First-principles data

We ran DFT (r2SCAN) on diffusion of the W vacancy along the (211) twin boundary in C11b WSi2 (remark: not checked against measurements; may depend on the cell's width) and found that its E<sub>segr</sub> vs the same defect in bulk WSi<sub>2</sub> (<0 = bound) is -0.54 eV.